First-principles data

formula; system; functional; remark; electronic energy of the triplet state with respect to the quintet state [eV]
gaseous Co(tBu-dad)⁻; quintet, anion of: (1,4-di-tert-butyl-1,4-diazabutadiene)cobalt; r²SCAN-D4//ωB97X-D3(BJ); "the triplet is spin-contaminated, so the true gap may differ much; a ground state's spin is unsure"; 0.29